Computed values

Task: estimate the rev-vdW-DF2 result for the reaction HI* → H* + I* on Si-terminated PtSi(011) (axes b < a < c) (remark: the saddle is mainly another motion than the bond's breaking).
Answer: I-H separation at the saddle point for the dissociating bond 1.75 Å, rigid-slab imaginary frequency at the first-order saddle point, given as a positive number 21 1/cm, net Bader charge of the adsorbate at the transition state -0.10 e and change in forward activation energy on including zero-point energy -0.03 eV